{"formula": "InBNP", "sg": "R3m", "xc": "PBE+D3", "E_form [eV/atom]": -0.2}
{"formula": "Cu3InO2", "sg": "Cmme", "xc": "SevenNet-0 (machine-learned potential)", "E_form [eV/atom]": -0.5}
{"formula": "Mo2N4TaW", "sg": "Pmm2", "xc": "GGA-PBEsol", "remark": "doubtful: it includes the strain energy of another functional's geometry", "E_form [eV/atom]": -0.7}
{"formula": "LaO3Sc", "sg": "P3m1", "xc": "GGA-PBE", "remark": "doubtful: it includes the strain energy of another functional's geometry", "E_form [eV/atom]": -3.3}